At the PW91 level, rhombohedral MgGeN2 (space group #166) (biaxially strained by +1.5% in the (0001) plane) (remark: doubtful) shows a reciprocal of the direction-averaged inverse hole effective mass of 0.531 m_e.
At the PBE+D3(BJ) level, ZnSiN2 (space group R3m) (-0.75% biaxial strain in the (0001) plane) shows a reciprocal of the direction-averaged inverse hole effective mass of 0.610 m_e, a shear modulus (VRH average) of 92.54 GPa, an aggregate Young's modulus Y (VRH) of 238.2 GPa, a C11 of 337.5 GPa and a C12 of 120.2 GPa.